First-principles data

compound & space group & case & method & remark & surface energy [J/m²] \\
\hline
(010)-oriented K$_2$AuAgO$_4$ surface & Amm2, orthorhombic & film thickness 8.6 Å & r²SCAN+D3(BJ)-ATM & doubtful: it includes the strain energy of another functional's geometry & 0.31 \\